Simulation summary

PW91 predicts that a Br-for-S substitution in LiAuS in Fddd, orthorhombic (1-in-8 replacement) (remark: doubtful) has a calculated largest energy gap near the Fermi level of 1.471 eV. GFN1-xTB (tight binding) predicts that ordered GaAs0.25P0.75 in P-43m, cubic has an isotropic shear modulus μ (Hill approximation) of 34.61 GPa, a VRH-averaged elastic modulus E of 88.44 GPa, an alloy formation enthalpy from the F-43m parent compounds GaAs and GaP of -15.86 meV/atom, a VRH Poisson's ratio of 0.278, an empirical-model Hv of 5.226 GPa and a longitudinal wave velocity of the polycrystalline aggregate of 5.260 km s⁻¹. PBEsol gives TiPdSi2 in P21/m a shortest interatomic distance d_min of 2.329 Å. LDA gives a nanosheet of ZrTe2 in P-3m1, trigonal (2-layer) a cleavage energy E_cl of 0.3 J/m^2. LDA predicts that a Ge-for-Si substitution (4-fold site) in CoNiSi4 in R-3m, rhombohedral (25% Ge-doped) has a DOS near E_F (about ±0.4 eV) of 0.214 states/eV per atom. r2SCAN predicts that the (100) surface of LaPd2Ge2 in I4/mmm (8.7 Å film) (remark: doubtful: it includes the strain energy of another functional's geometry) has a specific surface energy of 1.2 J/m^2. PBE+rVV10L predicts that MoNiSi in F-43m (remark: doubtful: it includes the strain energy of another functional's geometry) has a ΔH_f of 0.0 eV/atom. MACE-MPA-0 (machine-learned potential) gives a neutral vacancy on the N sublattice (next to 2 Ge and 1 Si) in ordered Ge1.5Si1.5N4 in P-6, hexagonal (28-atom simulation cell, with respect to the elemental phases) a ΔE_f of 2.8 eV. HSE06@PBE predicts that the (100) face of In2AlP3 in I-4m2, tetragonal (8.1-Å-thick slab) has a calculated min. direct gap of 2.313 eV. HSE06 predicts that Li4AgCl5 in I4/mmm, tetragonal has a calculated largest energy gap near the Fermi level of 3.316 eV and a calculated energy gap between occupied and unoccupied states of 3.316 eV. r2SCAN predicts that Mg4Cd3O7 in C2/m has a mean separation ⟨d⟩ between cadmium and its 6 closest neighbors of 2.301 Å. PBEsol gives the (0001) surface of hcp Zn in P63/mmc (7.2 Å film) a DOS near E_F (about ±0.2 eV) of 0.221 states/eV per atom. optB88-vdW predicts that Cs2MgTiBr6 in P-3m1, trigonal (remark: doubtful: it includes the strain energy of another functional's geometry) has an alloy formation enthalpy from the P63/mmc parent compounds CsTiBr3 and CsMgBr3 of 22.48 meV/atom. PBEsol predicts that Ru2ZnGe in P4/mmm, tetragonal has a DOS near E_F (about ±0.4 eV) of 0.884 states/eV per atom. SCAN gives a Pb-for-Bi substitution (site 1 of 2) in ScBi2GaO6 in R3, rhombohedral (1-in-8 replacement) (remark: doubtful: it includes the strain energy of another functional's geometry) a substitutional energy of 0.9 eV. PBEsol predicts that a thin film exposing the (11-20) face of AuAg (slab thickness of about 7 Å) (remark: doubtful) has a DOS near E_F (about ±0.2 eV) of 0.347 states/eV per atom. PBE predicts that a N-for-O substitution (next to 1 W) in tetragonal WO3 in P4/ncc, tetragonal (4.17% N-doped) (remark: doubtful: the cells may differ in a second way, such as a distortion that only some of them made, so their differences needn't come from the stated change) has a calculated largest energy gap near the Fermi level of 0.343 eV. Experimentally, undoped WO3 (P21/c) has a band gap of 2.7 eV (indirect). PBE gives the (11-20) face of K4HgP2 in R-3m, rhombohedral (8.4-Å-thick slab) an ionisation energy of 2.8 eV. PBEsol gives the (100) face of MgGeO3 in C2/m, monoclinic (18.5-Å-thick slab) a specific surface energy of 0.4 J/m^2. PBEsol predicts that Ga3AlAsP2Sb in Pmm2 has a mean separation ⟨d⟩ between phosphorus and its 4 closest neighbors of 2.398 Å. PBE gives Na2TaAsO6 in R-3, rhombohedral a ΔH_f of -2.0 eV/atom. PBE gives Ni2Cu2Al3 in C2/m, monoclinic a calculated energy band gap of 0.0 eV. PBEsol gives a thin film exposing the (110) face of ordered Ta0.5Nb0.5C (~11 Å thick ({100} of the parent cubic lattice)) a WF of 3.7 eV. PBE predicts that a neutral Ge vacancy (14-fold site) in W2Ge3 in I4/mmm (25-atom cell, Ge-rich) (remark: doubtful: it includes the strain energy of another functional's geometry) has a ΔE_f of 1.2 eV. rVV10 predicts that NbWSe3Te in P3m1, trigonal has a lattice constant a of 3.477 Å and a c lattice constant of 13.41 Å. LDA predicts that AlVSe2S2 in Pm, monoclinic has a calculated energy band gap of 0.0 eV. PBE gives the (10-10) surface of Hf3CN2 in P-3m1 (5.6 Å film) a DOS near E_F (about ±0.2 eV) of 0.503 states/eV per atom. PBE gives the (11-20) face of ordered AlP0.5As0.25Sb0.25 in R3m, rhombohedral (4.1-Å-thick slab) an electron affinity (EA) of 3.7 eV. PBEsol gives a (0001) film of Gd2O3 (about 12 Å thick) an ionisation energy of 5.8 eV. r2SCAN predicts that the (100) face of PtHgPb4 in I422, tetragonal (15.1-Å-thick slab) has a WF of 3.8 eV. PBE+D3(BJ) predicts that MoReSe4 in Cm, monoclinic has a ΔH_f of -0.4 eV/atom. r2SCAN gives the (110) face of ordered Sn0.5Si0.5O2 in C2221, orthorhombic (10.2-Å-thick slab) a calculated energy band gap of 3.2 eV.